optB88-vdW//rev-vdW-DF2 predicts that the reaction Ru(cod)(CO)3* → Ru(cod)(CO)2* + CO* on Ru(0001) precovered with 7.5 CO per nm² (1.59 nm² cell, cod: 1,5-cyclooctadiene) (remark: the same calculation in rev-vdW-DF2 missed its lab check on clean surfaces' barriers; the top lies below the separated reactants or products) has an energy of the activated complex relative to the reactant in the gas phase of -3.29 eV.
r2SCAN predicts that Rh on the Al site in ordered Ga0.75Al0.25P (space group P-43m, cubic) (alloy with an ordered atomic arrangement) (remark: this charge state isn't settled) has a d_min(Rh–P), q = -1 of 2.33 Å, a rhodium displacement from the lattice site in the -1 charge state of 0.01 Å, a d_min(Rh–P), q = -2 of 2.30 Å and a rhodium displacement from the lattice site in the -2 charge state of 0.17 Å.
ωB97X-D3(BJ) gives the gas-phase formation of ReHF5 and AlH2F from ReF6 and AlH3 via ligand exchange a newly formed Re–H bond distance in product 1 of 1.64 Å, a MBO of the newly formed Re–H bond in product 1 of 0.95, a Hirshfeld partial charge on the Re atom of the first product of 0.83 e, a r_Al–F (new bond in product 2) of 1.66 Å, a Mayer bond order (MBO) of the newly formed Al–F bond in the second product of 1.08 and a partial atomic charge of aluminum in the second product (Hirshfeld method) of 0.61 e.
HSE06 predicts that Ir on the Si site in 3C-SiC (space group F-43m, cubic) (3C polytype, charge 0, spin 1/2, about Cs symmetry, nucleus: C with 4 Si at 1.88 to 1.89 Å, 4.77 Å from the atom with the most spin, mean of 2 alike, the 2nd highest in isotropic coupling's size of 4 such) (remark: probably depends on the cell's size) has a smallest-magnitude principal component of the carbon-13 HFC tensor of 13.2 MHz, an intermediate-magnitude principal value of the ¹³C hyperfine tensor of 13.3 MHz, a ¹³C hyperfine tensor eigenvalue with the largest absolute value of 15.9 MHz and a core-polarization contribution to the ¹³C isotropic hyperfine coupling constant of -0.53 MHz.
r²SCAN+rVV10 predicts that a C atom (in C2H3O2; bonded to 2 O and C) of reacted acetic acid (split into C2H3O2 (on Hf) and H (on O)) on bare a-HfO2 (at a coverage of 0.84/nm²) (remark: one small patch, and a learned potential made the glass; other products may be lower) has a smallest bonded C–O distance of 1.22 Å, a C-O bond length (max) of 1.31 Å, a carbon–carbon bond length of 1.50 Å and a perpendicular height above the outermost heavy atom of the adsorbate-free substrate of 1.3 Å.
HSE06 on r²SCAN geometries gives an O atom (neighbours In at 2.16 Å (which has 5 O), In at 2.16 Å (6 O), In at 2.22 Å (5 O), In at 2.41 Å (6 O); 2.7 Å from the defect) at interstitial H (charge -1; as H on metal; nearest metals In at 1.9 Å, In at 1.9 Å, In at 2.5 Å, In at 3.1 Å and In at 3.4 Å) in amorphous In-Zn oxide (In:Zn = 2:1) (remark: such values missed their lab check; a learned potential made the glass; the structure isn't a minimum in HSE06; usually not the lowest form at this charge; includes a lasting rearrangement of the glass) a C_Q (e²qQ/h) of ¹⁷O of 3.35 MHz and an electric field gradient asymmetry parameter of 0.54.
HSE06 predicts that an O vacancy with added 2 H near the interface of SiO2 on Si0.5Ge0.5(001) strained to Si (located in Si0.5Ge0.5, interface 1 at a distance of 0.3 Å) (remark: one site in one model) has a M_tot (spin) for charge state 0 of 0.00 μB.
PBE0-D3(BJ)/SMD//B3LYP-D4 gives the aqueous cleavage of the Si-N bond of Si(NH2)(OH)2-N(SiH3)2 (a cluster model of silicon nitride) by two HF (3 further explicit waters, etchant at 1 mol/L, its parts already together, an alternative to the lowest path found, associative path) (remark: this method missed its lab check; ωB97M-V's Si-N barriers are far below those from measured etch rates) a Gibbs energy of activation at 25 °C taken as the largest increase from the reactants or any preceding minimum of 31.0 kJ/mol.